{"compound": "SiHCl3 adsorption on CoSi(100) terminated by both Co and Si, bearing 1.9 preadsorbed ethylcyclopentadienyl ligands per nm²", "system": "1.56 nm² surface supercell", "method": "rev-vdW-DF2", "remark": "it may split as it lands", "net Bader charge of the adsorbate [e]": -0.03, "work-function difference between the surface with and without the adsorbate [eV]": -0.04, "wavenumber of the stiffest harmonic adsorbate mode [cm⁻¹]": 2231}
{"compound": "MoOF4 adsorbed on Mo(110) already carrying 7.1 CH3 adsorbates per square nanometre", "system": "1.12 nm² surface supercell", "method": "rev-vdW-DF2", "remark": "the layer rearranges into a higher form than its reference, and a lower one may exist", "net Bader charge of the adsorbate [e]": -2.13, "work-function difference between the surface with and without the adsorbate [eV]": 1.08, "wavenumber of the stiffest harmonic adsorbate mode [cm⁻¹]": 559}
{"compound": "SiH2I* on Si-terminated NbSi2(10-12) precovered by CH3O* at 7.8 nm⁻²", "system": "1.53 nm² surface supercell", "method": "rev-vdW-DF2", "remark": "the surface itself rearranges; the layer rearranges into a higher form than its reference, and a lower one may exist; an adsorbed state may be short-lived", "net Bader charge of the adsorbate [e]": -0.79, "work-function difference between the surface with and without the adsorbate [eV]": 0.44, "wavenumber of the stiffest harmonic adsorbate mode [cm⁻¹]": 1473}
{"compound": "C2 adsorbed on the Al/Co-terminated (110) surface of CoAl precovered with Al at 14.3 nm⁻²", "system": "0.91 nm² surface supercell", "method": "rev-vdW-DF2", "remark": "an adsorbed state may be short-lived", "net Bader charge of the adsorbate [e]": -1.96, "work-function difference between the surface with and without the adsorbate [eV]": 0.04, "wavenumber of the stiffest harmonic adsorbate mode [cm⁻¹]": 1772}
{"compound": "ZrCp(NMe2)3 adsorbed on Si(111), with one Cl on each top Si atom", "system": "coverage 0.87 per nm², intact", "method": "r²SCAN+rVV10", "remark": "the gap nearly closes, so it's sensitive to the cell and method", "net Bader charge of the adsorbate [e]": 0.04, "adsorption-induced change in vacuum level, ΔE_vac [eV]": -0.12}
{"compound": "Rh(PF3)* on Rh(100)", "method": "rev-vdW-DF2", "remark": "a ligand is bound by another atom than usual", "net Bader charge of the adsorbate [e]": -0.03, "adsorption-induced work function change at a coverage of one adsorbate per 1.16 nm² [eV]": 0.06, "wavenumber of the stiffest harmonic adsorbate mode [cm⁻¹]": 788}
{"compound": "N2O adsorbed on Ir(111) already carrying 7.8 CO adsorbates per square nanometre", "system": "1.03 nm² surface supercell", "method": "rev-vdW-DF2", "remark": "the layer rearranges into a higher form than its reference, and a lower one may exist", "net Bader charge of the adsorbate [e]": -0.66, "work-function difference between the surface with and without the adsorbate [eV]": 0.17, "wavenumber of the stiffest harmonic adsorbate mode [cm⁻¹]": 1543}
{"compound": "BH2* on Pt(111)", "method": "rev-vdW-DF2", "remark": "some starts fell apart, so it may be short-lived", "net Bader charge of the adsorbate [e]": 0.36, "adsorption-induced work function change at a coverage of one adsorbate per 1.29 nm² [eV]": -0.21, "wavenumber of the stiffest harmonic adsorbate mode [cm⁻¹]": 1795}